At the r²SCAN level, the (103) surface of Cs2In7Sb [P-4m2] shows a surface energy of 0.4 J/m².

At the r2SCAN+U level, natisite-type Li₂TiSiO₅ shows a volume of 10 Å³ per atom.